Simulation summary

## 3R-copper indium oxide
Slack's formula on r²SCAN's elastic constants results
κ_L (Slack, 300 K): 3.6 W/m·K

## Tl2Cu2HfTe4 (thallium copper hafnium telluride) [C222, No. 21]
Slack's formula on r²SCAN+rVV10's elastic constants results
κ_L (Slack, 300 K): 0.8 W/m·K

## PtGeS [Pca21]
Slack's formula on r²SCAN's elastic constants results
κ_L (Slack, 300 K): 12.5 W/m·K

## RbAgTa2O6 (rubidium silver tantalum oxide) [Fm-3m, No. 225]
Slack's formula on r²SCAN's elastic constants results
κ_L (Slack, 300 K): 22.0 W/m·K

## cesium thorate [C2/m, No. 12]
Slack's formula on r²SCAN's elastic constants results
κ_L (Slack, 300 K): 1.0 W/m·K

## BiAuO3 (bismuth gold oxide) [Pnma, No. 62]
Slack's formula on r²SCAN's elastic constants results
κ_L (Slack, 300 K): 1.8 W/m·K

## arsenopyrite (iron arsenic sulfide)
Slack's formula on r²SCAN's elastic constants results
κ_L (Slack, 300 K): 46.4 W/m·K

## gallium germanium telluride [R-3m, No. 166]
Slack's formula on r²SCAN+rVV10's elastic constants results
κ_L (Slack, 300 K): 3.7 W/m·K

## Cs2K2ZnP2 (cesium potassium zinc phosphide) [R-3m, No. 166]
Slack's formula on r²SCAN+rVV10's elastic constants results
κ_L (Slack, 300 K): 0.9 W/m·K

## CaGaAlAs2 [R3m]
Slack's formula on r²SCAN+rVV10's elastic constants results
κ_L (Slack, 300 K): 6.8 W/m·K

## LaHoO2Te [I4mm, No. 107]
Slack's formula on r²SCAN's elastic constants results
κ_L (Slack, 300 K): 3.4 W/m·K

## IrSbAs [P21/c, No. 14]
Slack's formula on r²SCAN's elastic constants results
κ_L (Slack, 300 K): 17.2 W/m·K

## Cu2BeSiSe4 [I-4]
Slack's formula on r²SCAN's elastic constants results
κ_L (Slack, 300 K): 5.7 W/m·K

## Ti3Ru2CuSb3 (titanium ruthenium copper antimonide) [Imm2, No. 44]
Slack's formula on r²SCAN's elastic constants results
κ_L (Slack, 300 K): 7.0 W/m·K

## Hg2Sn3S8 (mercury tin sulfide) [C2/m, No. 12]
Slack's formula on r²SCAN+rVV10's elastic constants results
κ_L (Slack, 300 K): 1.2 W/m·K

## BeAs (beryllium arsenide) [P21/m, No. 11]
Slack's formula on r²SCAN's elastic constants results
κ_L (Slack, 300 K): 19.7 W/m·K

## LiCu2VS4 (lithium copper vanadium sulfide) [Fmm2, No. 42]
Slack's formula on r²SCAN's elastic constants results
κ_L (Slack, 300 K): 1.3 W/m·K

## CsNaZrF6 [F-43m]
Slack's formula on r²SCAN's elastic constants results
κ_L (Slack, 300 K): 1.3 W/m·K